[r²SCAN+D3(BJ)-ATM] Sc4O4IBr3 (Cm) (remark: doubtful: the cell and its end members may not have kept one structure): mixing energy relative to ScOI and ScOBr in the C2/m structure = 8.574 meV/atom